Simulation summary

otherwise hydrogen-terminated AlN(0001) 2×2 surface with nitrogen adatoms, reaction SiH3* + H* → SiH4(g) (recombinative desorption) at an adatom and the nearest rest atom (N-SiH3 and Al-H), in-plane supercell area 1.00 nm² by r2SCAN+rVV10 -> q_Bader of the reacting Al atom at the TS 2.47 e, q_Bader of the reacting N atom at the TS -2.29 e, q_Bader of the reacting H atom at the TS -0.78 e, q_Bader of the reacting Si atom at the TS 2.75 e